Simulation summary

crystal  method  remark  thermochemical threshold energy at 0 K [eV]
electron ionization of gaseous B(NCO)3 with neutral loss of B(NCO)2 to leave NCO⁺ and 2 free electrons  CCSD(T)//ωB97X-D3(BJ)  not checked against measurements  17.35
gas-phase dissociative ionization e⁻ + Zr(OMe)4(NHMe2) → Zr(OMe)3(NHMe2) + OCH3⁺ (rearranged) + 2 e⁻  PBE0-D3(BJ)//ωB97X-D3(BJ)  not checked against measurements  11.97